Calculated properties

Calculations on RuHfI6 [P-31m] with r²SCAN+rVV10 yield a Hill shear modulus of 9.30 GPa, a Young's modulus (Voigt–Reuss–Hill average) of 22.97 GPa, an elastic stiffness constant C11 of 23.35 GPa, an elastic stiffness constant C12 of 5.55 GPa and an elastic stiffness constant C13 of 7.48 GPa.

Calculations on Rh2CdSe4 [C2/m] with SevenNet-l3i5 (machine-learned potential) yield a Hill shear modulus of 15.60 GPa, a Young's modulus (Voigt–Reuss–Hill average) of 42.84 GPa, a Voigt-Reuss-Hill Poisson ratio ν_VRH of 0.373, a longitudinal wave speed c_L in a polycrystal of 3.359 km s⁻¹, a polycrystalline transverse sound velocity of 1.510 km s⁻¹ and a Debye characteristic temperature from elastic data of 181.0 K.